DFT results

- iridium (Fm-3m), freestanding (111) thin film (t = 1.33 nm), d = 6 ML, current parallel to [10-1], T = 300 K: PBEsol + non-self-consistent spin-orbit coupling on rescaled r²SCAN geometries (remark: not checked against measurements) ballistic conductance per unit width at E − EF = -0.2 eV 29.3 G₀/nm, ballistic conductance per unit width at E − EF = -0.1 eV 29.5 G₀/nm, ballistic conductance per unit width at E − EF = +0.1 eV 28.6 G₀/nm, ballistic conductance per unit width at E − EF = +0.2 eV 28.1 G₀/nm
- Co (Fm-3m), free-standing 1.2 nm thick (111) film, 6 atomic layers, 300 K, current along [10-1]: GGA-PBEsol (remark: not checked against measurements) ballistic conductance per unit width at E − EF = -0.2 eV 19.6 G₀/nm, ballistic conductance per unit width at E − EF = -0.1 eV 17.4 G₀/nm, ballistic conductance per unit width at E − EF = +0.1 eV 20.9 G₀/nm, ballistic conductance per unit width at E − EF = +0.2 eV 21.8 G₀/nm
- cobalt aluminide (Pm-3m), freestanding (110) thin film (t = 1.2 nm), 6 atomic layers thick, top surface covered by an ordered oxygen overlayer at 8.9 atoms nm⁻², T = 300 K, current ∥ [001]: GGA-PBEsol (remark: not checked against measurements) width-normalized ballistic conductance 10.9 G₀/nm, ballistic conductance per unit cross-sectional area 0.704 ×10¹⁵ S/m², bulk-normalized ballistic conductance per area 1.45, fraction of bulk conductivity at the same constant scattering time 0.971, G_bal/G_bal,clean along the same crystal direction 1.05
- Cu (Fm-3m), free-standing 1.39 nm thick (110) film, 11 atomic layers, 300 K, current along [1-10]: RPBE on rescaled r²SCAN geometries (remark: not checked against measurements) width-normalized ballistic conductance 20.8 G₀/nm, ballistic conductance per unit cross-sectional area 1.13 ×10¹⁵ S/m², bulk-normalized ballistic conductance per area 1.01, fraction of bulk conductivity at the same constant scattering time 1.01
- Ru (P63/mmc), free-standing 0.64 nm thick (0001) film, 3 atomic layers, with 7.9 O atoms/nm² adsorbed in an ordered layer on the top face, 300 K, current along [11-20]: PBEsol on rescaled r²SCAN geometries (remark: not checked against measurements) width-normalized ballistic conductance 10.2 G₀/nm, ballistic conductance per unit cross-sectional area 1.25 ×10¹⁵ S/m², bulk-normalized ballistic conductance per area 0.849, fraction of bulk conductivity at the same constant scattering time 0.502, G_bal/G_bal,clean along the same crystal direction 0.753
- molybdenum disilicide (I4/mmm), freestanding (101) thin film (t = 1.78 nm), 18-atomic-layer slab, both surfaces Si-terminated, unrelaxed spacing of 0.99 Å to the subsurface Mo layer, T = 300 K, transport along [010]: PBEsol + non-self-consistent spin-orbit coupling on rescaled r²SCAN geometries (remark: not checked against measurements) width-normalized ballistic conductance 8.13 G₀/nm, ballistic conductance per unit cross-sectional area 0.355 ×10¹⁵ S/m², bulk-normalized ballistic conductance per area 3.03, fraction of bulk conductivity at the same constant scattering time 2.07
- molybdenum (Im-3m), freestanding (100) thin film (t = 1.1 nm), d = 7 ML, current parallel to [011], T = 300 K: PBEsol on rescaled r²SCAN geometries (remark: not checked against measurements; functionals differ widely on its moments) ballistic conductance per unit width at E − EF = -0.2 eV 11.8 G₀/nm, ballistic conductance per unit width at E − EF = -0.1 eV 14.4 G₀/nm, ballistic conductance per unit width at E − EF = +0.1 eV 15.1 G₀/nm, ballistic conductance per unit width at E − EF = +0.2 eV 14.6 G₀/nm
- rhodium (Fm-3m), freestanding (111) thin film (t = 0.88 nm), d = 4 ML, current parallel to [1-21], T = 300 K: PBEsol on rescaled r²SCAN geometries (remark: not checked against measurements) ballistic conductance per unit width at E − EF = -0.2 eV 22.2 G₀/nm, ballistic conductance per unit width at E − EF = -0.1 eV 21.5 G₀/nm, ballistic conductance per unit width at E − EF = +0.1 eV 19.9 G₀/nm, ballistic conductance per unit width at E − EF = +0.2 eV 19.8 G₀/nm
- nickel monoaluminide (Pm-3m), freestanding (110) thin film (t = 1.82 nm), 9 atomic layers thick, top surface covered by an ordered hydrogen overlayer at 8.6 atoms nm⁻², T = 300 K, current ∥ [1-10]: r2SCAN meta-GGA (remark: not checked against measurements) width-normalized ballistic conductance 16.8 G₀/nm, ballistic conductance per unit cross-sectional area 0.714 ×10¹⁵ S/m², bulk-normalized ballistic conductance per area 0.694, fraction of bulk conductivity at the same constant scattering time 0.551, G_bal/G_bal,clean along the same crystal direction 0.797
- tungsten (Im-3m), freestanding (110) thin film (t = 0.67 nm), 3 atomic layers thick, top surface covered by an ordered oxygen overlayer at 7 atoms nm⁻², T = 300 K, current ∥ [1-1-1]: PBEsol on rescaled r²SCAN geometries (remark: not checked against measurements) width-normalized ballistic conductance 8.34 G₀/nm, ballistic conductance per unit cross-sectional area 0.965 ×10¹⁵ S/m², bulk-normalized ballistic conductance per area 1.01, fraction of bulk conductivity at the same constant scattering time 0.573, G_bal/G_bal,clean along the same crystal direction 0.649
- MoP (P-6m2), free-standing 0.84 nm thick (10-10) film, 6 atomic layers, unlike faces with the top one P-terminated, with 9.7 N atoms/nm² adsorbed in an ordered layer on the top face, 300 K, current along [1-210]: PBEsol + non-self-consistent spin-orbit coupling on rescaled r²SCAN geometries (remark: not checked against measurements) ballistic conductance per unit width at E − EF = -0.2 eV 6.74 G₀/nm, ballistic conductance per unit width at E − EF = -0.1 eV 5.64 G₀/nm, ballistic conductance per unit width at E − EF = +0.1 eV 5.73 G₀/nm, ballistic conductance per unit width at E − EF = +0.2 eV 5.69 G₀/nm
- TiN (Fm-3m), free-standing 2.33 nm thick (100) film, 11 atomic layers, 300 K, current along [001]: RPBE on rescaled r²SCAN geometries (remark: not checked against measurements) ballistic conductance per unit width at E − EF = -0.2 eV 30.8 G₀/nm, ballistic conductance per unit width at E − EF = -0.1 eV 32.1 G₀/nm, ballistic conductance per unit width at E − EF = +0.1 eV 33.4 G₀/nm, ballistic conductance per unit width at E − EF = +0.2 eV 34.6 G₀/nm
- CoSi (P213), free-standing 1.1 nm thick (100) film, 20 atomic layers, both faces Co/Si-terminated and cut 0.87 Å above the next Co/Si layer, with 5.2 F atoms/nm² adsorbed in an ordered layer on the top face, 300 K, current along the more conductive in-plane <100> axis: PBEsol on rescaled r²SCAN geometries (remark: not checked against measurements; functionals differ widely on its moments) width-normalized ballistic conductance 3.40 G₀/nm, ballistic conductance per unit cross-sectional area 0.240 ×10¹⁵ S/m², bulk-normalized ballistic conductance per area 3.18, fraction of bulk conductivity at the same constant scattering time 2.08, G_bal/G_bal,clean along the same crystal direction 0.677
- NiSi (Pnma), free-standing 1.84 nm thick (010) film, 11 atomic layers, with 3.5 N atoms/nm² adsorbed in an ordered layer on the top face, 300 K, current along [100]: r2SCAN meta-GGA (remark: not checked against measurements) ballistic conductance per unit width at E − EF = -0.2 eV 11.1 G₀/nm, ballistic conductance per unit width at E − EF = -0.1 eV 11.1 G₀/nm, ballistic conductance per unit width at E − EF = +0.1 eV 12.1 G₀/nm, ballistic conductance per unit width at E − EF = +0.2 eV 12.8 G₀/nm
- ruthenium aluminide (Pm-3m), freestanding (110) thin film (t = 1.48 nm), d = 7 ML, current parallel to [001], T = 300 K: RPBE on rescaled r²SCAN geometries (remark: not checked against measurements; functionals differ widely on its moments) ballistic conductance per unit width at E − EF = -0.2 eV 24.0 G₀/nm, ballistic conductance per unit width at E − EF = -0.1 eV 22.8 G₀/nm, ballistic conductance per unit width at E − EF = +0.1 eV 20.7 G₀/nm, ballistic conductance per unit width at E − EF = +0.2 eV 18.4 G₀/nm
- Al3Sc (Pm-3m), free-standing 0.61 nm thick (100) film, 3 atomic layers, both faces Al-terminated, with 6 Cl atoms/nm² adsorbed in an ordered layer on the top face, 300 K, current along [011]: r2SCAN meta-GGA (remark: not checked against measurements) ballistic conductance per unit width at E − EF = -0.2 eV 4.20 G₀/nm, ballistic conductance per unit width at E − EF = -0.1 eV 4.26 G₀/nm, ballistic conductance per unit width at E − EF = +0.1 eV 4.67 G₀/nm, ballistic conductance per unit width at E − EF = +0.2 eV 4.46 G₀/nm